Calculated properties

InGaZnO$_4$ quenched into the amorphous state at 3 K ps⁻¹, Ga atom (bonded to 5 O; 3.72 Å from the defect) at interstitial H (charge -1; as H on metal; nearest metals Zn at 1.8 Å, In at 1.9 Å, Zn at 2.5 Å, In at 3.4 Å and Zn at 3.5 Å) by HSE06 on r²SCAN geometries (remark: such values missed their lab check; a learned potential made the glass; usually not the lowest form at this charge; includes a lasting rearrangement of the glass) => quadrupole interaction constant C_Q of the ⁷¹Ga nucleus 25.8 MHz